1. amorphous SiO2 surface bearing 4.1 OH groups per nm², H2O adsorbed on a full inhibitor layer of benzotriazole (bound by benzotriazole + OH* → C6H4N3* + H2O; 2.1 per nm²), slab cell with a surface area of 1.45 nm²: transition-state theory on rev-vdW-DF2//r²SCAN+rVV10 (remark: r2SCAN+rVV10 missed its lab check on layers' densities and losses; one patch of a glass that a learned potential made; the slab has a lower form) E_a(molecular desorption, 250 °C) in the Arrhenius rate law 0.54 eV, decadic logarithm of the molecular desorption rate constant in s⁻¹ at 150 °C 10.2, decadic logarithm of the molecular desorption rate constant in s⁻¹ at 250 °C 11.5, decadic logarithm of the molecular desorption rate constant in s⁻¹ at 350 °C 12.3, decadic logarithm of the molecular desorption rate constant in s⁻¹ at 450 °C 12.9
2. a-Si3N4 with 4.3 NH2/nm² and 4.3 NH/nm², HfCl4 adsorbed on a full inhibitor layer of hexafluoroacetylacetone (enol) (bound by Hhfac + NH2* → C5HO2F6* + NH3; 1.7 per nm²), less one molecule per cell,, slab cell with a surface area of 1.16 nm²: transition-state theory on ωB97M-V//r²SCAN+rVV10 (remark: not checked against measurements; one patch of a glass that a learned potential made; the slab has a lower form; with estimated vibrations) E_a(molecular desorption, 250 °C) in the Arrhenius rate law 2.03 eV, decadic logarithm of the molecular desorption rate constant in s⁻¹ at 150 °C -6.8, decadic logarithm of the molecular desorption rate constant in s⁻¹ at 250 °C -2.1, decadic logarithm of the molecular desorption rate constant in s⁻¹ at 350 °C 1.0